DFT results

| compound | space group | theory | remark | formation energy [eV per atom] |
|---|---|---|---|---|
| rhombohedral CaMg₂As₂O₈ | R3̄ | LAK | doubtful: it includes the strain energy of another functional's geometry | -2.33 |
| trigonal LiTlTiF₆ | P312 | SevenNet-0 (machine-learned potential) | - | -2.99 |
| trigonal Zr₂C | P3̄m1 | PET-MAD-S 1.6 (machine-learned potential) | - | -0.74 |
| Ca2Fe2Ga2C | C2/m | TM | doubtful: it includes the strain energy of another functional's geometry | -0.14 |
| tetragonal Ta₃V₄ | I4/mmm | r2SCAN+SOC | doubtful: it includes the strain energy of another functional's geometry | 0.01 |
| monoclinic La₃Cd₂Sn₄ | C2/m | r2SCAN | - | -0.67 |
| ScAl2CNO | R-3m | MS2 | doubtful: it includes the strain energy of another functional's geometry | -1.75 |
| monoclinic RhSeSO₈ | Cm | LDA | doubtful: it includes the strain energy of another functional's geometry | -0.99 |